Calculated properties

We ran r²SCAN+SOC on Ta2NbAsP2 (Cc, monoclinic) and found that its mixing enthalpy with respect to Fdd2 Nb3AsP2 and Fdd2 Ta3AsP2 is -0.371 meV/atom.